Computed values

Formula & Space group & Functional & Remark & Result \\
\hline
Y3In2N5 & R-3m & PET-OMat-S (machine-learned potential) & - & V/N 14.0 Å3/atom \\
Si$_4$C$_3$Ge & P3m1, #156 & LDA & doubtful: it includes the strain energy of another functional's geometry & ΔH$_f$ 0.06 eV per atom \\